- MnFe6Co2 (C2/m): DFT (r2SCAN) average volume per atom 12 Å3/atom
- Ca₃Bi₂Te₆ (R3̄m, #166): hybrid DFT (HSE06) average volume per atom 34 Å3/atom
- KAgZnTe₂ (I4̄m2, #119): hybrid DFT (HSE06) average volume per atom 30 Å3/atom
- Hf₆CO (P3̄1c, #163): DFT (r2SCAN) average volume per atom 18 Å3/atom
- LuPdGa₂ (Cmcm, #63): optB86b-vdW average volume per atom 18 Å3/atom
- Ba4SnAs4 (P42/nmc): r2SCAN+rVV10 average volume per atom 35 Å3/atom
- SrLu₂S₄ (Pnma, #62): DFT (r2SCAN) average volume per atom 23 Å3/atom
- RbTlTiO₃ (Pnma, #62): r2SCAN+rVV10 average volume per atom 19 Å3/atom